First-principles data

CuAu-I ordered InGaAs2 in P-4m2, C on As's site next to interstitial H, In and Ga in alternate (001) planes (the real alloy is mostly random), charge 0, Cs symmetry, local vibrational mode: the 4th highest of 6 by DFT (r2SCAN) (remark: the structure may be metastable in r2SCAN) => harmonic wavenumber 573 cm-1, harmonic wavenumber (D in place of the defect's H) 511 cm-1, harmonic wavenumber (¹³C in place of ¹²C at the defect's C) 555 cm-1
amorphous In-Ga-Zn oxide (In:Ga:Zn = 2:1:3), O atom (bonded to 2 In and 2 Zn; 3.88 Å from the defect) at interstitial H (charge +1; as a hydroxyl; nearest metals In at 2.6 Å, Ga at 2.6 Å, In at 2.7 Å, In at 3.1 Å and In at 3.2 Å) by DFT (r2SCAN) (remark: not checked against measurements; a learned potential made the glass; includes a lasting rearrangement of the glass; without the cell's charged background, about 0.2 eV higher per unit of positive charge; with the core hole its sign may differ) => initial-state O 1s binding-energy shift (relative to its element's mean in the defect-free film) 0.17 eV, initial-state O 1s binding-energy shift (relative to the same atom without the defect) 0.01 eV
reaction SiN(CH3)2* → N(CH3)2* + Si* on Ru/Si-terminated CsCl-type RuSi(110) precovered with 6.2 C per nm², slab cell with a surface area of 0.97 nm² by RPBE//rev-vdW-DF2 (remark: the surface itself rearranges; the layer rearranges into a higher form than its reference, and a lower one may exist; an adsorbed state may be short-lived; the saddle has no imaginary mode on a rigid slab; may include a further rebuilding of the surface; the barrier may be too low, as DFT didn't follow the whole path; the saddle is mainly another motion than the bond's breaking) => activation barrier from the adsorbed reactant 0.72 eV
dissociation of adsorbed Ru(cyclo[CH2CHCHCHCHCH])(C6H6) into Ru(C6H6)* and cyclo[CH2CHCHCHCHCH]* on Ru(10-15) by harmonic transition-state theory on optB88-vdW//rev-vdW-DF2 (remark: the same calculation in rev-vdW-DF2 missed its lab check on barriers; an adsorbate's ring lies on the surface, and has nearly left its metal) => log10 of the forward rate constant in s⁻¹ (200 °C) 8.7, log10 of the forward rate constant in s⁻¹ (300 °C) 9.5, log10 of the forward rate constant in s⁻¹ (400 °C) 10.1
one additional N atom incorporated in an amorphous W64B20N16 matrix, single supercell, most stable site, W neighbour distances 2.00, 2.05, 2.12, 2.13, 2.23 Å by DFT (r2SCAN) (remark: a learned potential made the glass) => Bader charge of N -1.51 e, rough partial volume of N 7.1 Å³, largest displacement of a host atom (one of W) 0.33 Å
YAG (Y3Al5O12) in Ia-3d, Nb on Y's site by r2SCAN with HSE06 band edges (remark: the carriers may be the host's own; a charge may not be stable) => lowest stable charge -1 e
OH-terminated α-cristobalite SiO2(101), 4.9 single SiOH/nm², reaction O-Ni(iPr-amd)* + H2O + H2O → O-Ni(OH)* + HiPr-amd + H2O (co-reactant's ligand exchange; following O-H* + Ni(iPr-amd)2 → O-Ni(iPr-amd)* + HiPr-amd; the grafted Ni is bonded to one O and one OH of the surface; iPr-amd = N,N'-diisopropylacetamidinato), in-plane supercell area 1.63 nm² by r2SCAN+rVV10 (remark: this method missed its lab check on barriers; a higher saddle may lie on the way; a spin crossing wasn't calculated; the reference surface isn't in its lowest form; the reference surface relaxed to a lower form) => activation barrier (from the adsorbed state) 0.74 eV, transition-state energy (relative to the separated reactants) -1.07 eV, reverse barrier (from the adsorbed products) 0.37 eV, overall barrier (largest rise from any state to a later one, desorption included) 2.46 eV
gas-phase insertion WH2Cp2 + SiF2 → WH(SiHF2)Cp2 by ωB97X-D3(BJ) => W-H distance (reacting bond in the first reactant) 1.70 Å, W-H Mayer bond order (reacting bond in the first reactant) 0.90, Hirshfeld charge on the W in the first reactant 0.17 e
ferroelectric LiTaO3 in R3c, Sn on Ta's site by hybrid DFT (HSE06) (remark: the carriers may be the host's own; a charge may not be stable; not checked against measurements) => highest stable charge 3 e
V monomer on bare TaC(100) by transition-state theory on RPBE with r2SCAN+rVV10's prefactor (remark: the same calculation in r2SCAN+rVV10 missed its lab check on barriers) => rate per path of hopping in the easiest direction (25 °C) 3.5e+07 s⁻¹, rate per path of hopping in the easiest direction (100 °C) 2.5e+08 s⁻¹, rate per path of hopping in the easiest direction (250 °C) 2.4e+09 s⁻¹, rate per path of hopping in the easiest direction (400 °C) 8.5e+09 s⁻¹
the reaction Zn(C2H5)2F* → Zn(C2H5)2* + F* on W(110) by harmonic transition-state theory on r2SCAN+rVV10//rev-vdW-DF2 (remark: the same calculation in rev-vdW-DF2 missed its lab check on barriers; an adsorbate has partly split; further bonds break past the saddle) => log10 of the forward rate constant in s⁻¹ (200 °C) 12.0, log10 of the forward rate constant in s⁻¹ (300 °C) 12.2, log10 of the forward rate constant in s⁻¹ (400 °C) 12.3
rutile GeO2 in P42/mnm, Ir on Ge's site, in its lowest form at each charge by hybrid DFT (HSE06) (remark: the supercell may bias an open shell's anisotropy; not checked against measurements) => slope of the formation energy with tensile biaxial strain in the (001) plane (charge +1, Fermi level at the valence band top) -32 meV/%, slope of the formation energy with tensile strain under uniaxial stress along [100] (charge +1, Fermi level at the valence band top) -9 meV/%
gallium nitride in P63mc, hexagonal, Ni_i at a pure-edge threading dislocation with b = 1/3⟨11-20⟩, Burgers vector 1/3⟨11-20⟩, line along [0001], glide plane (1-100), core structure: 8 ring, one defect per 10.4 Å of line by DFT (r2SCAN) (remark: not checked against measurements; an electronic state is unsure) => transition level above the bulk valence band (+1/0, at the core) 1.20 eV, transition level above the bulk valence band (0/-1, at the core) 1.79 eV, transition level above the bulk valence band (+2/+1, in the bulk) 0.76 eV, transition level above the bulk valence band (+1/0, in the bulk) 1.49 eV
zinc-blende CdS in F-43m, interstitial Pt by DFT (r2SCAN) => distance from the Pt atom to its nearest neighbour, S (charge +2) 2.47 Å
zinc-blende GaAs in F-43m, interstitial W, charge +3, spin 3/2, about Td symmetry by hybrid DFT (HSE06) => net spin on all the As atoms 0.65 electrons, net spin on all the Ga atoms 0.21 electrons, net spin on all the W atoms 2.14 electrons
initially clean buckled-dimer Si(100)-p(2×2) with 10.2 Cl atoms added per nm², one impact of a neutral 25 eV Xe atom, at normal incidence onto a 0 K slab, aimed 0.1 Å from the highest Si, flight line 1.85 Å from Cl (1.0 Å above the top) and 0.10 Å from Si (at the top), depth below the top host atom, heights above it negative by r2SCAN molecular dynamics (remark: one trajectory, not a mean) => kinetic energy of the slab (at 531.8 fs) 6.80 eV, kinetic energy of the slab (at 573.8 fs) 7.27 eV
GaAl3P4 in P-43m, interstitial C, an ordered alloy by hybrid DFT (HSE06) (remark: a lower state may be missing; a charge may not be stable; this method missed its lab check) => transition level above valence band (+2/+1) 0.19 eV, transition level below conduction band (+2/+1) 2.11 eV, transition level above valence band (-1/-2) 2.03 eV, transition level below conduction band (-1/-2) 0.28 eV
amorphous In-Zn oxide (In:Zn = 5:1), O atom (neighbours In at 2.07 Å (which has 5 O), In at 2.09 Å (5 O), In at 2.12 Å (5 O)), defect-free, quenched sample 7, 1 eV broadening, energy scale calibrated to ZnO's measured peak by r2SCAN with a full core hole (remark: such values missed their lab check; a learned potential made the glass) => onset of the O K-edge absorption (where the cross-section reaches 0.25 Mb) 531.30 eV, centroid of the O K-edge absorption (over 528 to 548 eV) 537.99 eV, peak energy of the O K-edge absorption (1st of 3 peaks) 532.8 eV, peak energy of the O K-edge absorption (2nd of 3 peaks) 535.2 eV, peak energy of the O K-edge absorption (3rd of 3 peaks) 537.3 eV
amorphous In-Ga mixed oxide with a molar In-to-Ga ratio of 1:5, O atom (of those within 4 Å) whose 1s level changes most at an O vacancy (charge +2) by r2SCAN with half a core hole (remark: such values missed their lab check; a learned potential made the glass; some sites aren't minima in HSE06; most sites include a lasting rearrangement of the glass) => shift of the centroid of the O K-edge absorption (relative to the same atom without the defect, mean over the 4 sites where it's bonded to 2 In and 2 Ga) -0.23 eV, shift of the centroid of the O K-edge absorption (relative to the same atom without the defect, mean over the 6 sites where it's bonded to 1 In and 2 Ga) -0.13 eV
clean Cu(111), C atom (in C5H4; bonded to H and 2 C, and to Cu of the surface; one of 4 alike) of the adsorbed product of the step C5H5* → C5H4* + H* (earlier: Cp is adsorbed alone), θ = 1.14 nm⁻² by PBEsol ΔSCF on r2SCAN+rVV10 geometries (remark: its lab check passed, but had no case like this; the product may have lower forms) => core-level C 1s binding energy (from the Fermi level, calibrated to one measured line) 283.72 eV
Ir(110)/ZrO2(100)/Ir(110) heterostructure in short circuit with ZrO2 in the P42/nmc phase, 8-cation-layer film on the polar-phase lattice, indexed pseudocubically, 4-fold axis in the plane parallel to the polar phase's long axis, fcc Ir coherently strained to the film, sharp interfaces, monodomain by r2SCAN+rVV10 (remark: the same calculation in HSE06 missed its lab check) => electron barrier (mean of both interfaces) 1.89 eV, hole barrier (mean of both interfaces) 2.74 eV
AlH2(acac)(ads) → AlH2(ads) + acac(ads) on Pt(111), acac: acetylacetonate by harmonic transition-state theory on RPBE//rev-vdW-DF2 (remark: the path may rise further; only an estimate, as no saddle converged; further bonds break past the saddle; the reactant is unbound in this method, so this means little) => log10 of the forward rate constant in s⁻¹ (200 °C) 10.8, log10 of the forward rate constant in s⁻¹ (300 °C) 11.1, log10 of the forward rate constant in s⁻¹ (400 °C) 11.3
gas-phase protolysis Sc(Me-amd)Cp2 + N2H4 → Sc(NH2NH)Cp2 + HMe-amd, HMe-amd: N,N'-dimethylacetamidine, Me-amd: N,N'-dimethylacetamidinate by ωB97M-V//ωB97X-D3(BJ) (remark: this method missed its lab check on transition metals' reaction enthalpies) => reaction enthalpy at 298 K 66.7 kJ/mol, Gibbs energy of reaction at 100 °C and 1 bar 62.3 kJ/mol, Gibbs energy of reaction at 200 °C and 1 bar 59.7 kJ/mol, Gibbs energy of reaction at 300 °C and 1 bar 56.8 kJ/mol, Gibbs energy of reaction at 400 °C and 1 bar 53.6 kJ/mol
sinoite (disilicon dinitride oxide), Sc_{Si} defect, charge 0, spin 1/2, about C1 symmetry, nucleus: Sc with 1 O at 1.87 Å and 4 N at 1.98 to 2.86 Å, part of the defect, 2.19 Å from the atom with the most spin by PBEsol on HSE06 geometries (remark: transition-metal guests' couplings missed their lab check) => isotropic ⁴⁵Sc hyperfine coupling a -14.6 MHz, axial ⁴⁵Sc hyperfine coupling b (A∥ = a + 2b) -0.58 MHz